Calculated properties

compound & space group & case & theory & volume [Å³ per atom] \\
\hline
AlGa$_{3}$N$_{2}$As$_{2}$ & Pm & +1% biaxial strain in the (001) plane & PET-OMat-S (machine-learned potential) & 17.0 \\
V2Hf2C3 & R3m & - & SG4 & 11.7 \\